Simulation summary

Crystal & Case & Functional & Remark & q (E_VBM ≤ E_F ≤ E_CBM, InP) [e] \\
\hline
an O vacancy near the interface of Al2O3 on In-terminated InP(001) & 3.3 Å into the amorphous Al2O3 from interface 2, the lower cation-terminated (001) face of InP against Al2O3, at a site bonded to 3 Al & HISS & one site in one model; shallow levels aren't counted; a nearby site is lower; a lower state of another sort isn't counted; includes a wider rearrangement of the stack; a lower structure may be missing & 2 \\